r2SCAN run on TiAu4 intermetallic [I4/m, tetragonal], -3% [110] uniaxial strain finished: strain energy = 5.198 meV per atom, stress along the uniaxial loading direction (positive for tension) = -3.099 GPa
MACE-MPA-0 (machine-learned potential) run on La2Ni4ZnGa3 intermetallic [P-4m2, tetragonal], +2.4% uniaxial deformation along [110], cell otherwise fixed finished: strain energy = 2.666 meV per atom, stress along the uniaxial loading direction (positive for tension) = 1.971 GPa
SevenNet-0 (machine-learned potential) run on Al4Zr2C5 (aluminum zirconium carbide) [R-3m, rhombohedral], +1.5% uniaxial deformation along [1-100], cell otherwise fixed finished: strain energy = 2.704 meV per atom, stress along the uniaxial loading direction (positive for tension) = 4.691 GPa
r2SCAN run on Rh2O3(II)-type In2O3, [001]–[010] shear strain: +3.6% finished: strain energy = 3.201 meV per atom, shear stress = 2.291 GPa
PET-OMat-S (machine-learned potential) run on Pd12AuSn3 intermetallic [P4/mmm, tetragonal], +1% [001] uniaxial strain finished: strain energy = 0.413 meV per atom, stress along the uniaxial loading direction (positive for tension) = 0.816 GPa
PET-MAD-S 1.6+D3(BJ) (machine-learned potential) run on RuIn3 [P42/mnm], +1.5% biaxial strain in the (110) plane finished: strain energy = 5.699 meV per atom, ⟨σ_∥⟩ (tension positive) = 2.735 GPa
HSE06 run on Au2Ag6Bi intermetallic [Immm, orthorhombic], [100]–[001] shear strain: +0.75% finished: strain energy = 0.133 meV per atom, shear stress = 0.293 GPa
MACE-MPA-0 (machine-learned potential) run on ordered ZnS0.5Se0.5 [Cm, monoclinic], -0.5% [100] uniaxial strain finished: strain energy = 0.143 meV per atom, stress along the uniaxial loading direction (positive for tension) = -0.418 GPa
r²SCAN+D3(BJ)-ATM run on N-Nb2O5, -1.2% equibiaxial strain in (001) finished: strain energy = 5.072 meV per atom, ⟨σ_∥⟩ (tension positive) = -4.766 GPa
r2SCAN run on wolframite-type GaTaO4 [P2/c, monoclinic], +2% equibiaxial strain in (010) finished: strain energy = 10.01 meV per atom, ⟨σ_∥⟩ (tension positive) = 7.468 GPa
SevenNet-l3i5 (machine-learned potential) run on RuCoSi (ruthenium cobalt silicide) [P4/nmm, tetragonal], +1.5% equibiaxial strain in (001) finished: strain energy = 3.171 meV per atom, ⟨σ_∥⟩ (tension positive) = 2.759 GPa
GFN1-xTB (tight binding) run on NiCu6 intermetallic [C2/m, monoclinic], -0.75% [010] uniaxial strain finished: strain energy = 0.067 meV per atom, stress along the uniaxial loading direction (positive for tension) = -0.458 GPa